Simulation summary

formula & space group & system & theory & remark & result \\
\hline
Pb6SSe3Te2 & P3m1 & - & PET-OMAD-S (machine-learned potential) & - & Voigt–Reuss–Hill shear modulus 22.34 GPa; E$_{Hill}$ 57.79 GPa; c$_{11}$ 75.75 GPa; c$_{12}$ 25.07 GPa; c$_{13}$ 39.38 GPa; c$_{33}$ 60.12 GPa \\
MoCrCN & P3m1 & +1% (0001) biaxial strain & r²SCAN+rVV10 & - & DOS near E$_F$ (about ±0.2 eV) 0.513 states/eV per atom; average band velocity magnitude at E$_F$ 3.983 10⁵ m/s; strain energy 3.926 meV/atom; average in-plane normal stress (+ tensile, − compressive) 6.883 GPa \\
Ag$_5$Si & Amm2 & - & SCC-DFTB (tight binding) & - & volume per atom 18.9 Å3/atom \\
PtS2 & R-3m & at 2 GPa & vdW-DF2 & - & calculated minimum direct energy gap 0.944 eV \\
UCa$_2$P$_2$O$_{10}$ & C2/m & - & DFT (r2SCAN) & - & volume per atom 12.9 Å3/atom \\
HfZrSnSe6 & P3m1 & - & PET-OMat-S (machine-learned potential) & - & volume per atom 25.5 Å3/atom \\
MoTl$_2$Br$_5$I & I4mm & - & DFT (r2SCAN) & - & ΔH$_f$ -0.92 eV/atom \\
C10H14O4Pt & P-1 & - & r²SCAN+D3(BJ) & doubtful & effective mass of electrons 2.67 m₀ \\
ReRb$_3$H$_6$ & Fm$\bar{3}$m & - & SCAN & - & net spin moment 0.20 μ_B/atom \\
Bi$_2$Ti$_2$MgHf & I4mm & - & SevenNet-0 (machine-learned potential) & - & bulk elastic modulus 63 GPa \\
Al$_4$Co$_5$Ta & P4/mmm & at 6 GPa & DFT-PBEsol & - & volume per atom 11.4 Å3/atom \\
MnN & I4/mmm & -1% (100) biaxial strain & DFT (r2SCAN) & - & volume per atom 9.0 Å3/atom \\